Simulation summary

We ran MACE-MPA-0 (machine-learned potential) on neutral antisite Hf on the Ni sublattice (Hf(Ni)) in HfNi4As2 (space group #136) (supercell size: 28 atoms, reference: pure elements) and found that its formation energy E_f is 0.2 eV.
When neutral antisite In on the Ga sublattice (In(Ga)) (next to 1 Ga and 3 Se) in In2Ga2Se3Te (space group #1) ((100) biaxial strain ε = +1% (indexed on the ordered crystal's axes), 32 atoms per cell, elemental reference states) is calculated with PBE+D3(BJ), the formation energy E_f is 0.0 eV.